Computed values

[PET-OMAD-S (machine-learned potential)] LiNbN2 (R-3m): volume per atom = 12.3 Å3/atom
[GFN1-xTB (tight binding)] ordered Si0.5Ge0.4Sn0.1 (Imm2), +2.4% axial strain along [001] at fixed cross-section: strain-induced change in total energy = 4.606 meV/atom, longitudinal stress in uniaxial tension (+) or compression (−) = 2.559 GPa
[r2SCAN meta-GGA] BaSrNiSbO6 (F-43m), ε_biax = -1% in the (001) plane: computed electronic band gap = 0.00 eV
[rVV10] C6H5FN2 (P-1), under 1.5 GPa pressure (remark: doubtful): mh* (harmonic average over directions) = 4.317 mₑ